InAl3PAs3 [Pmm2, No. 25]
functional: DFT (LDA)
remark: doubtful: it includes the strain energy of another functional's geometry
E_mix (ref. In4PAs3 and Al4PAs3, both Pmm2): 6.440 meV/atom